Computed values

| Compound | Space group | Functional | Result |
|---|---|---|---|
| Co2OF3 | Cmcm, orthorhombic | r2SCAN+U | conduction-band density-of-states effective mass 8.0 m₀; conduction-band effective DOS at 300 K 5.7e+20 cm^-3; energy separation to the next conduction band of the same spin 0.00 eV; energy offset to the CBM of the other spin channel 2.24 eV; mh 9.8 m₀; DOS effective mass m*_DOS (holes) 8.4 m₀ |
| C6H8Cl2CuN2 | C2/m | r2SCAN+rVV10 | conduction-band density-of-states effective mass 14 m₀; conduction-band effective DOS at 300 K 1.3e+21 cm^-3; energy separation to the next conduction band of the same spin 0.00 eV; mh 15 m₀; DOS effective mass m*_DOS (holes) 15 m₀; VB effective density of states at 300 K 1.4e+21 cm^-3 |
| USr2Rb3O6 | C2/m, monoclinic | r2SCAN+U | conduction-band density-of-states effective mass 1.7 m₀; conduction-band effective DOS at 300 K 5.5e+19 cm^-3; energy separation to the next conduction band of the same spin 0.15 eV; energy offset to the CBM of the other spin channel 0.16 eV; DOS effective mass m*_DOS (holes) 22 m₀; VB effective density of states at 300 K 2.7e+21 cm^-3 |
| K5H3Br2 | C2/m, monoclinic | r2SCAN+rVV10 | conduction-band density-of-states effective mass 0.72 m₀; conduction-band effective DOS at 300 K 1.5e+19 cm^-3; energy separation between the two lowest conduction bands 0.93 eV; mh 7.1 m₀; DOS effective mass m*_DOS (holes) 10 m₀; VB effective density of states at 300 K 8.5e+20 cm^-3 |
| GaSiSe3 | C2/m | r2SCAN+rVV10 | conduction-band density-of-states effective mass 2.0 m₀; conduction-band effective DOS at 300 K 7e+19 cm^-3; energy separation between the two lowest conduction bands 0.18 eV; mh 0.88 m₀; DOS effective mass m*_DOS (holes) 1.5 m₀; VB effective density of states at 300 K 4.6e+19 cm^-3 |
| CoTlF4 | C2/c, monoclinic | r2SCAN+U | conduction-band density-of-states effective mass 30 m₀; conduction-band effective DOS at 300 K 4.1e+21 cm^-3; energy separation to the next conduction band of the same spin 0.00 eV; mh 2.0 m₀; DOS effective mass m*_DOS (holes) 2.3 m₀; VB effective density of states at 300 K 8.5e+19 cm^-3 |
| C44H22F4N4 | P-1, triclinic | r2SCAN+rVV10 | conduction-band density-of-states effective mass 2.8 m₀; conduction-band effective DOS at 300 K 1.2e+20 cm^-3; energy separation between the two lowest conduction bands 2.14 eV; mh 2.4 m₀; DOS effective mass m*_DOS (holes) 4.1 m₀; VB effective density of states at 300 K 2e+20 cm^-3 |
| Ca5As3F | I4/mcm, tetragonal | DFT-r2SCAN | conduction-band density-of-states effective mass 1.3 m₀; conduction-band effective DOS at 300 K 3.7e+19 cm^-3; energy separation between the two lowest conduction bands 0.16 eV; mh 0.50 m₀; DOS effective mass m*_DOS (holes) 0.95 m₀; VB effective density of states at 300 K 2.3e+19 cm^-3 |
| IrNaF6 | C2/m, monoclinic | DFT-r2SCAN | conduction-band density-of-states effective mass 20 m₀; conduction-band effective DOS at 300 K 2.2e+21 cm^-3; energy separation to the next conduction band of the same spin 0.00 eV; DOS effective mass m*_DOS (holes) 25 m₀; VB effective density of states at 300 K 3.1e+21 cm^-3; energy offset ΔE to the next same-spin valence band 0.00 eV |
| Ca2AgRh3O8 | R3m | DFT-r2SCAN | conduction-band density-of-states effective mass 11 m₀; conduction-band effective DOS at 300 K 9.6e+20 cm^-3; energy separation to the next conduction band of the same spin 0.13 eV; mh 3.8 m₀; DOS effective mass m*_DOS (holes) 8.7 m₀; VB effective density of states at 300 K 6.5e+20 cm^-3 |
| In3Tl2NaCl6 | C2/m, monoclinic | r2SCAN+rVV10 | conduction-band density-of-states effective mass 0.52 m₀; conduction-band effective DOS at 300 K 9.3e+18 cm^-3; energy separation between the two lowest conduction bands 0.90 eV; mh 0.62 m₀; DOS effective mass m*_DOS (holes) 1.1 m₀; VB effective density of states at 300 K 2.7e+19 cm^-3 |
| CrTl3Br6 | P21/c, monoclinic | r2SCAN+U+rVV10 | conduction-band density-of-states effective mass 1.4 m₀; conduction-band effective DOS at 300 K 4e+19 cm^-3; energy separation to the next conduction band of the same spin 0.00 eV; energy offset to the CBM of the other spin channel 1.33 eV; mh 0.98 m₀; DOS effective mass m*_DOS (holes) 1.4 m₀ |
| LiUO3 | R3c | r2SCAN+U | conduction-band density-of-states effective mass 4.3 m₀; conduction-band effective DOS at 300 K 2.2e+20 cm^-3; energy separation to the next conduction band of the same spin 0.02 eV; DOS effective mass m*_DOS (holes) 43 m₀; VB effective density of states at 300 K 7e+21 cm^-3; energy offset ΔE to the next same-spin valence band 1.11 eV |
| CsMnF4·2H2O | C2/c, monoclinic | r2SCAN+U | conduction-band density-of-states effective mass 15 m₀; conduction-band effective DOS at 300 K 1.5e+21 cm^-3; energy separation to the next conduction band of the same spin 0.00 eV; energy offset to the CBM of the other spin channel 1.97 eV; mh 16 m₀; DOS effective mass m*_DOS (holes) 8.1 m₀ |
| Zr4CaN6 | Cmcm, orthorhombic | DFT-r2SCAN | conduction-band density-of-states effective mass 0.92 m₀; conduction-band effective DOS at 300 K 2.2e+19 cm^-3; energy separation between the two lowest conduction bands 0.00 eV; mh 1.3 m₀; DOS effective mass m*_DOS (holes) 2.2 m₀; VB effective density of states at 300 K 8.1e+19 cm^-3 |
| Ba8P5H | I-4, tetragonal | r2SCAN+rVV10 | conduction-band density-of-states effective mass 1.9 m₀; conduction-band effective DOS at 300 K 6.6e+19 cm^-3; energy separation between the two lowest conduction bands 0.01 eV; mh 1.8 m₀; DOS effective mass m*_DOS (holes) 4.1 m₀; VB effective density of states at 300 K 2.1e+20 cm^-3 |